Computed values

HSE gives interstitial O near the a-ZrO₂/a-Al₂O₃ interface (amorphous ZrO₂ layer, 3.2 Å away from interface 2, bonded to 2 oxygen when the charge is +2 and to 3 zirconium when it is -2) (remark: one site in one model; this method missed its lab check; includes rebonding) an optical (vertical) transition level ε_opt(+1→0) with respect to the valence band maximum of amorphous ZrO₂ of 3.32 eV, a reorganization energy in the final charge state, q = +1 → 0 of 2.08 eV and a 1D configuration coordinate offset ΔQ, charge states +1/0 of 22.6 amu^½ Å.